Computed values

## Y4AgZn (space group P4/mmm, #123)
vdW-DF3-opt2 results
remark: doubtful: it includes the strain energy of another functional's geometry
formation energy: -0.22 eV per atom

## ThSi2-type YSi2 (space group I41/amd), La substituting for Y, 1 in 10
rev-vdW-DF2 results
density of states within about 0.4 eV of the Fermi level: 0.451 states/eV per atom

## In8Te3Se2S3 (space group Cm, #8)
r2SCAN results
density of states within about 0.4 eV of the Fermi level: 0.363 states/eV per atom

## ZrCuAl2 (space group C2/m), Ti substituting for Zr (16-fold site), 1 in 9
r2SCAN results
substitution energy: 0.59 eV

## Au2Cu3InSn6 (space group R-3), (11-20) surface, 3.7 Å film
r2SCAN results
mean distance to the nearest neighbour: 2.636 Å
distance between the film's outermost nuclei: 2.392 Å
shortest distance between two atoms: 2.605 Å

## Hf2TaAu (space group P4/mmm, #123)
WC results
remark: doubtful: it includes the strain energy of another functional's geometry
formation energy: -0.27 eV per atom

## RbSe3 (space group P-1, #2)
evGW@r²SCAN results
calculated band gap: 2.86 eV

## FeCo5(10-10) surface (space group P-62m, #189), 11.1 Å thick film
PBEsol results
work function: 4.51 eV

## Hf3TaAl2C2 (space group P3m1, #156), point defect C(i)×, 32-atom supercell, elemental reference states
optB88-vdW results
remark: doubtful: it includes the strain energy of another functional's geometry
formation energy: 0.94 eV

## TaIr5Al4 (space group P4/mmm, #123), point defect Ta(Al)× (site 1 of 2), 40-atom supercell, elemental reference states
r²SCAN+SOC results
remark: doubtful: it includes the strain energy of another functional's geometry
formation energy: 1.30 eV

## NaVO2F2 (space group P2_1, #4), point defect Li(Na), on 1 of 4 sublattice sites
r²SCAN+rVV10 results
calculated widest gap near the Fermi level: 2.489 eV
calculated gap between filled and empty levels: 2.489 eV

## SrMgZn2 (space group R-3m), (11-20) surface, 4.6 Å film
TASK results
density of states within about 0.2 eV of the Fermi level: 0.843 states/eV per atom

## Ta3Ti3In2 (space group I4mm, #107)
HSE06 results
formation energy: 0.03 eV per atom

## Pt2Cu3 (space group C2/m), neutral Cu vacancy (site 1 of 2), 30-atom cell
HSE06 results
density of states within about 0.4 eV of the Fermi level: 0.353 states/eV per atom

## CoAg2Cu3(10-10) surface (space group P-3m1, #164), 9.2 Å thick film
r2SCAN results
mean distance to the nearest neighbour: 2.514 Å
distance between the film's outermost nuclei: 8.802 Å
shortest distance between two atoms: 2.357 Å

## Ti2Co3Ni4Al5 (space group P4mm)
PBEsol results
bulk modulus: 181 GPa

## MgMn2O8 (space group P-3m1, #164), 2D form, 1-layer
r²SCAN+rVV10 results
electron affinity: 6.62 eV

## CaMg2Cu2 (space group Cmc2_1, #36)
HSE06 results
remark: doubtful
density of states within about 0.2 eV of the Fermi level: 0.375 states/eV per atom

## Sc3S4 (space group Cmmm, #65)
PBEsol results
formation energy: -2.02 eV per atom

## Mg2TaAlB8 (space group P6/mmm, #191), point defect Al(Ta)×, 48-atom supercell, elemental reference states
PET-OMAD-S (machine-learned potential) results
formation energy: 2.35 eV

## Ba5P4 (space group Cmce, #64)
HSE06 results
calculated band gap: 1.60 eV

## WMo2Se6, point defect Se(Mo)× (site 1 of 2) in a sheet, 27 atoms per supercell
WC results
electron affinity: 4.71 eV

## Sc2FeAl4Ge2 (space group I4/mmm), (100) surface, 6.0 Å film
PBEsol results
density of states within about 0.2 eV of the Fermi level: 0.655 states/eV per atom

## BaO4 (space group C2/c)
PBEsol results
volume: 13.7 Å³ per atom